Calculated properties

Calculations on VBiCaO5 [Pbca] with r2SCAN + SOC yield a valence spin splitting of 0.00 meV, a valence spin splitting coefficient α of 0.00 eV Å, a conduction spin splitting of 0.00 meV and a conduction spin splitting coefficient α of 0.00 eV Å.

With r²SCAN, we obtain for FeSr2H6 [Fm-3m] a mean Bader charge (Sr) of 1.49 e, a mean Bader charge (Fe) of 0.40 e and a mean Bader charge (H) of -0.56 e.

With r2SCAN+rVV10, we obtain for BaAg2GeSe3S [Cm] a volume of 26 Å³/atom.

With r²SCAN, we obtain for KLuSe2O8 [R-3] a nearest neighbours (Se–O) of 1.61 Å, a nearest neighbours (Lu–O) of 2.21 Å and a nearest neighbours (K–O) of 3.04 Å.

Calculations on BaFeH2P3O11 [P1] with r2SCAN+U shifted to the HSE06 gap yield a refractive index at 589 nm (at 47° from a) of 1.70, a refractive index at 589 nm (at 7° from c) of 1.72 and a refractive index at 589 nm (at 38° from b) of 1.73.

With r2SCAN+U, we obtain for gamagarite (Ba2FeV2O9H) a nearest neighbours (O–H) of 0.98 Å, a nearest neighbours (V–O) of 1.67 Å, a nearest neighbours (Fe–O) of 2.00 Å and a nearest neighbours (Ba–O) of 2.71 Å.

Calculations on GaTc2Pa [P4/mmm] with r²SCAN yield a states at the Fermi level per eV per atom of its element (Pa 6d) of 0.25, a states at the Fermi level per eV per atom of its element (Pa 5f) of 0.49, a states at the Fermi level per eV per atom of its element (Tc 4d) of 1.31, a states at the Fermi level per eV per atom of its element (Ga 4s) of 0.032 and a states at the Fermi level per eV per atom of its element (Ga 4p) of 0.18.

Calculations on K2PtSe2O6 [C2/m] with r2SCAN+rVV10 yield an energy above hull of 106 meV/atom, a cohesive energy of 3.91 eV/atom, a density of 4.59 g/cm³ and a formation energy with spin-orbit coupling of -1.142 eV/atom.